First-principles data

According to DD-PBE0 on HSE06 geometries, an O–Si defect pair (OAs–SiGa) in zinc-blende gallium arsenide (charge -1, spin 1/2, about Cs symmetry) (remark: this charge is never the stable one) has a total spin population on the As atoms of 0.41 electrons, a total spin population on the Ga atoms of 0.57 electrons, a total spin population on the O atoms of 0.03 electrons and a total spin population on the Si atoms of 0.00 electrons.